Computed values

| Compound | System | Theory | Remark | ²H C_Q [MHz] | EFG asymmetry parameter η |
|---|---|---|---|---|---|
| low-density a-InGaZnO<sub>4</sub> (ρ = 5.24 g/cm³) | H atom (of a hydroxyl; nearest O at 0.984 and 1.83 Å; its O has In at 2.14 Å (which has 5 O), In at 2.16 Å (5 O), Zn at 2.26 Å (5 O)) at interstitial H (charge +1; as a hydroxyl; nearest metals In at 2.6 Å, Zn at 2.6 Å, Ga at 2.7 Å, In at 2.8 Å and Zn at 2.8 Å) | HSE06 on r2SCAN geometries | such values missed their lab check, which had only other elements; a learned potential made the glass | 0.240 | 0.03 |